Formula; Symmetry; Method; Largest spin moment on one atom [μB]
neodymium oxyselenide; P-3m1; PBE; 3.007